With r2SCAN, we obtain for PtSi₃As₂ in P1, No. 1 a Pt 5d electron count per atom (filled states) of 8.8, an occupied Pt 5d band centre relative to the VBM of -4.41 eV, a Si 3p electron count per atom (filled states) of 2.6, an occupied Si 3p band centre relative to the VBM of -4.01 eV, an As 4s electron count per atom (filled states) of 1.6 and an occupied As 4s band centre relative to the VBM of -11.44 eV. Calculations on Mg₃Ru₃Ge₂Si in P6̄2m, No. 189 with r2SCAN yield a bulk modulus of 145 GPa.